Simulation summary

| crystal | symmetry | case | method | result |
|---|---|---|---|---|
| VCoGe2 | P4/nmm | - | DFT-PBEsol | volume 13.2 Å³ per atom |
| ZnCN$_2$ | R$\bar{3}$m | - | DFT-r2SCAN | onset of strong absorption (10 per μm) 4.473 eV; reflectance at 589 nm 15.09 %; refractive index at 589 nm 2.270; extinction coefficient at 589 nm 0.000; refractive index at 193 nm 1.967; extinction coefficient at 193 nm 1.329 |
| ytterbium europium bismuth oxide (Yb$_2$Eu$_2$Bi$_2$O) | I4/mmm | 1/1 superlattice | SevenNet-l3i5 (machine-learned potential) | bulk modulus 49 GPa |
| BaPtInGe2 | I4mm | - | DFT-r2SCAN | energy of formation -0.66 eV per atom |
| SiP | - | two-dimensional (2D) nanosheet, double layer, 180° relative rotation, P facing a hollow of the other layer | vdW-DF3-opt2 | binding energy of the two layers 0.325 J/m² |
| TiNbAl$_2$ intermetallic | P4/mmm | 1/1 superlattice | PET-OMat-S (machine-learned potential) | energy of formation -0.36 eV per atom |
| InN | P42/mnm | - | DFT-r2SCAN | median energy of the optical transitions 3.805 eV |
| EuLiTeH | P4/nmm | - | DFT-PBEsol | volume 19.4 Å³ per atom |